Computed values

Crystal & Space group & Method & V/N [Å³ per atom] \\
\hline
orthorhombic Sr2ZnSbBi & No. 59 & PBEsol & 31.7 \\